Simulation summary

- AuNiRh4 [P4/mmm, No. 123]: GAM cell volume per atom 14.5 Å³ per atom